MACE-MPA-0 (machine-learned potential) gives Fe4CoCuNi2 (No. 123) ((1,1) superlattice) a Voigt–Reuss–Hill shear modulus of 61.26 GPa, an isotropic Young's modulus in the Voigt–Reuss–Hill (VRH) scheme of 163.5 GPa, a stiffness matrix element C11 of 281.3 GPa, a stiffness matrix element C12 of 63.20 GPa, a stiffness matrix element C13 of 135.2 GPa and a stiffness matrix element C33 of 258.1 GPa.
MACE-MPA-0 (machine-learned potential) gives Nb2AsP (No. 25) ((1,1) superlattice) a Voigt–Reuss–Hill shear modulus of 97.79 GPa, an isotropic Young's modulus in the Voigt–Reuss–Hill (VRH) scheme of 250.7 GPa, a ν_VRH of 0.282, a longitudinal sound speed in the polycrystalline material of 6.628 km s⁻¹, a transverse wave speed c_T in a polycrystalline solid of 3.653 km s⁻¹ and a Debye temperature from elastic constants of 475.8 K.